Crystal, Space group, System, Functional, "Rise of the phonon-limited resistivity with temperature at 300 K in r2SCAN, with any correction for spin-orbit coupling [% per K]"
BeCu4Lu, "P-6m2, #187", spin-orbit: if heavy, "Ziman's formula (on r²SCAN's electron-phonon coupling, with PBEsol's spin-orbit correction)", 0.364
AlNbHf2, "Cmcm, #63", -, "Ziman's formula (on r²SCAN's electron-phonon coupling, with PBEsol's spin-orbit correction)", 0.355
TaAl2, I41/amd, spin-orbit: if heavy, "Ziman's formula (on r²SCAN's electron-phonon coupling, with PBEsol's spin-orbit correction)", 0.373
Y3GePo2, "P-3m1, #164", -, "Ziman's formula (on r²SCAN's electron-phonon coupling, with PBEsol's spin-orbit correction)", 0.346
BiTeSe4, "P2/m, #10", -, "Ziman's formula (on r²SCAN's electron-phonon coupling, with PBEsol's spin-orbit correction)", 0.341
Ir3MoHf4, "Im-3m, #229", spin-orbit: if heavy, "Ziman's formula (on r²SCAN's electron-phonon coupling, with PBEsol's spin-orbit correction)", 0.348
AlOs, "Pm-3m, #221", -, "Ziman's formula (on r²SCAN's electron-phonon coupling, with PBEsol's spin-orbit correction)", 0.363
Th2Ge3Sb, "Amm2, #38", spin-orbit: if heavy, "Ziman's formula (on r²SCAN's electron-phonon coupling, with PBEsol's spin-orbit correction)", 0.352
SrAuIn3, I4mm, -, "Ziman's formula (on r²SCAN's electron-phonon coupling, with PBEsol's spin-orbit correction)", 0.342
Ta5Sb4, I4/m, -, "Ziman's formula (on r²SCAN's electron-phonon coupling, with PBEsol's spin-orbit correction)", 0.352
TlBe2Zr2, "Cmmm, #65", -, "Ziman's formula (on r²SCAN's electron-phonon coupling, with PBEsol's spin-orbit correction)", 0.399
PbBa, "Cmcm, #63", -, "Ziman's formula (on r²SCAN's electron-phonon coupling, with PBEsol's spin-orbit correction)", 0.339
AgHf2, "I4/mmm, #139", -, "Ziman's formula (on r²SCAN's electron-phonon coupling, with PBEsol's spin-orbit correction)", 0.347
D03 W3Ta, -, -, "Ziman's formula (on r²SCAN's electron-phonon coupling, with PBEsol's spin-orbit correction)", 0.369
Sc6Sb5Te, "C2/m, #12", -, "Ziman's formula (on r²SCAN's electron-phonon coupling, with PBEsol's spin-orbit correction)", 0.371
Ag2Pt, "Immm, #71", spin-orbit: if heavy, "Ziman's formula (on r²SCAN's electron-phonon coupling, with PBEsol's spin-orbit correction)", 0.347
Y4NiAu3, Pmm2, -, "Ziman's formula (on r²SCAN's electron-phonon coupling, with PBEsol's spin-orbit correction)", 0.348
CdAuSb, "F-43m, #216", -, "Ziman's formula (on r²SCAN's electron-phonon coupling, with PBEsol's spin-orbit correction)", 0.340
SnInBa, "P6_3/mmc, #194", -, "Ziman's formula (on r²SCAN's electron-phonon coupling, with PBEsol's spin-orbit correction)", 0.340
Ti2HfN, "C2/m, #12", spin-orbit: if heavy, "Ziman's formula (on r²SCAN's electron-phonon coupling, with PBEsol's spin-orbit correction)", 0.397
Mo8Ta, "I4/mmm, #139", -, "Ziman's formula (on r²SCAN's electron-phonon coupling, with PBEsol's spin-orbit correction)", 0.382
IrSrBa2, "Immm, #71", -, "Ziman's formula (on r²SCAN's electron-phonon coupling, with PBEsol's spin-orbit correction)", 0.338
Pt3Sr2, "Cmce, #64", -, "Ziman's formula (on r²SCAN's electron-phonon coupling, with PBEsol's spin-orbit correction)", 0.343
IrNiP, "F-43m, #216", -, "Ziman's formula (on r²SCAN's electron-phonon coupling, with PBEsol's spin-orbit correction)", 0.378
FeTaP, "Pnma, #62", -, "Ziman's formula (on r²SCAN's electron-phonon coupling, with PBEsol's spin-orbit correction)", 0.402
W2AlB2, P4/mbm, -, "Ziman's formula (on r²SCAN's electron-phonon coupling, with PBEsol's spin-orbit correction)", 0.435
Al3PtSc3Ge2, "P-62m, #189", -, "Ziman's formula (on r²SCAN's electron-phonon coupling, with PBEsol's spin-orbit correction)", 0.375
InIrMgLi, "F-43m, #216", spin-orbit: if heavy, "Ziman's formula (on r²SCAN's electron-phonon coupling, with PBEsol's spin-orbit correction)", 0.364
Hf2SnP, P63/mmc, -, "Ziman's formula (on r²SCAN's electron-phonon coupling, with PBEsol's spin-orbit correction)", 0.349
ThCoC2, Amm2, -, "Ziman's formula (on r²SCAN's electron-phonon coupling, with PBEsol's spin-orbit correction)", 0.419
VW2C2, R-3m, -, "Ziman's formula (on r²SCAN's electron-phonon coupling, with PBEsol's spin-orbit correction)", 0.391
CuLaSb2, "P4/nmm, #129", -, "Ziman's formula (on r²SCAN's electron-phonon coupling, with PBEsol's spin-orbit correction)", 0.343